Simulation summary

tetragonal strontium beryllium phosphide (SrBe₂P₂) (I4/mmm) by PBE => D_calc 3.31 g/cm3, energy above the convex hull of competing phases -156 meV/atom, cohesive energy (E_coh) 3.93 eV per atom
bismuthinite (Bi₂S₃) (Pnma) by r2SCAN+D4 => D_calc 6.75 g/cm3, energy above the convex hull of competing phases -83 meV/atom; vs expt.: density = 6.808 g/cm³ (bismuthinite, 299 K, X-ray cell volume)
LaCrSe3 (Pnma) by PBE => D_calc 6.27 g/cm3, energy above the convex hull of competing phases -8 meV/atom, cohesive energy (E_coh) 4.53 eV per atom
tetragonal potassium manganese fluoride (K₃Mn₄F₁₃) (I4/mmm) by r²SCAN => D_calc 3.64 g/cm3, energy above the convex hull of competing phases 70 meV/atom, cohesive energy (E_coh) 4.27 eV per atom
monoclinic strontium scandium vanadium oxide (Sr₂ScVO₆) (C2/m) by r²SCAN => D_calc 5.00 g/cm3, energy above the convex hull of competing phases 63 meV/atom, cohesive energy (E_coh) 6.18 eV per atom
tetragonal calcium manganese chloride (CaMnCl₄) (I4₁/a) by r2SCAN+U => D_calc 2.69 g/cm3, energy above the convex hull of competing phases 37 meV/atom
tetragonal sodium antimonide (NaSb) (I4₁/acd) by HSE06 => D_calc 4.00 g/cm3, energy above the convex hull of competing phases 26 meV/atom; vs expt.: NaSb (monoclinic, P21/c): density = 4.03 g/cm³ (calculated from crystal structure)
tetragonal titanium iron iridium boride (Ti₃FeIr₄B₂) (P4/mbm) by r²SCAN => D_calc 13.12 g/cm3, energy above the convex hull of competing phases 74 meV/atom, cohesive energy (E_coh) 6.74 eV per atom, total DOS at the Fermi energy 0.41 per eV per atom
Be7P2Se4 (P-4m2) by r²SCAN => D_calc 3.61 g/cm3, energy above the convex hull of competing phases 6 meV/atom, cohesive energy (E_coh) 4.04 eV per atom
tetragonal intermetallic K₄NiSn₄ (P4₂/n) by r²SCAN => D_calc 3.54 g/cm3, energy above the convex hull of competing phases 98 meV/atom, cohesive energy (E_coh) 2.58 eV per atom
monoclinic lutetium iron oxide (LuFe₂O₄) (P2/m) by r2SCAN+U => D_calc 6.75 g/cm3
rhombohedral thallium nickel manganese oxide (Tl₂NiMn₂O₆) (R-3) by r2SCAN+rVV10 => D_calc 6.97 g/cm3, cohesive energy (E_coh) 4.64 eV per atom
NaNbO2 (P-6m2) by r²SCAN => D_calc 5.60 g/cm3, energy above the convex hull of competing phases 14 meV/atom, cohesive energy (E_coh) 5.75 eV per atom
triclinic IS₃Se (P-1) by r2SCAN+rVV10 => D_calc 3.20 g/cm3, energy above the convex hull of competing phases 36 meV/atom, cohesive energy (E_coh) 2.64 eV per atom
tetragonal potassium aluminum iodide (KAl₂I₇) (I4₁), no spin by PBE => D_calc 1.86 g/cm3, cohesive energy (E_coh) 2.55 eV per atom
monoclinic intermetallic Li₄Mg₃Hg₂ (C2/m) by r²SCAN => D_calc 4.76 g/cm3, cohesive energy (E_coh) 1.59 eV per atom, total DOS at the Fermi energy 0.30 per eV per atom